Calculated properties

Calculations on RbAgIn₂Br₈ in No. 2 (at 1 gigapascals) with DFT (PBEsol) yield a mean atomic volume of 29.3 Å3/atom.
With DFT (PBEsol), we obtain for Co3NiSi8 in Cmmm (-0.8% biaxial strain in the (001) plane) a mean atomic volume of 12.4 Å3/atom.
With rev-vdW-DF2, we obtain for Pb₂CdI₆ in No. 156 a mean atomic volume of 40.0 Å3/atom.
With r2SCAN meta-GGA, we obtain for ZrAlC2 in P4/mmm a mean atomic volume of 11.7 Å3/atom.